Crystal  Space group  System  Method  Average outward displacement of the defect's nearest neighbors [Å]  Maximum change in position of a host atom [Å]
Ba2Pd4GaSb3  P-4m2  neutral Sb vacancy (4-fold site), 30-atom cell  r2SCAN  0.023  0.131